DFT results

Calculations on Mn₂AsO₆ (P4₂/mnm) with r2SCAN+U yield a per-atom electron population of the occupied Mn(3d) states of 4.8, a mean energy of the filled manganese 3d states measured from the Fermi level of -4.96 eV, a per-atom electron population of the occupied As(4s) states of 0.7, a mean energy of the filled arsenic 4s states measured from the Fermi level of -11.22 eV, a per-atom electron population of the occupied As(4p) states of 1.1 and a mean energy of the filled arsenic 4p states measured from the Fermi level of -7.35 eV.
With DFT (r2SCAN), we obtain for TiAuSi2 (Cmcm) a V/N of 15.7 Å3/atom.
Calculations on Rb₂NaI₃ (Immm) with r2SCAN+rVV10 yield a hole effective mass along [100] of 1.2 m_e, a hole effective mass along b of 3.7 m_e and a m_h* (∥ c) of 4.5 m_e.
Calculations on Y₃Si₂S₈At (C2/c) with DFT (r2SCAN) yield a V/N of 22.8 Å3/atom.